Computed values

Q: What does DFT-HSE06 give for Pd₃Au₃Ga₂ [P6̄2m] (remark: doubtful: it includes the strain energy of another functional's geometry)?
A: The ΔE_f is -0.47 eV per atom.

Task: estimate the SevenNet-0 (machine-learned potential) result for the neutral Al vacancy (8-fold site) in NiRh₂Al₃ [P3̄m1] (pure-element reservoirs, 36-atom supercell).
Answer: formation energy E_f 2.09 eV

Q: What does SOGGA11 give for Pt3CuNiAl3 [I4mm] (remark: doubtful: it includes the strain energy of another functional's geometry)?
A: The E_mix (ref. Pt₃Cu₂Al₃ and Pt₃Ni₂Al₃, both P4mm) is 1.808 meV atom⁻¹.

Task: estimate the v2-sregTM result for W₂MoVSe₈ [Pmm2] (remark: doubtful: a missing or small moment may come from starting with too little spin, or none).
Answer: average DOS within approximately ±0.4 eV of the Fermi level 0.350 states/eV per atom

Q: What does HSE06+D3(BJ) give for a free-standing 2D crystal of WMo₂ReSe₈ [Pm] (layer number N = 1)?
A: The average DOS within approximately ±0.2 eV of the Fermi level is 0.111 states/eV per atom.

Q: What does DFT-PBEsol give for the Ga₈Sn (101) surface [I4/mmm] (thickness t = 8.0 Å) (remark: doubtful)?
A: The average DOS within approximately ±0.2 eV of the Fermi level is 0.444 states/eV per atom.

Task: estimate the DFT-PBEsol result for Ba₅V₅O₁₄ [P3̄m1] (remark: doubtful).
Answer: ΔE_f -2.76 eV per atom

Task: estimate the DFT-HSE06 result for Bi replacing Ge (site 2 of 4) in SnSi₂Ge₃ [P4̄m2] (substituted fraction x = 1/12).
Answer: energy of substitution 1.50 eV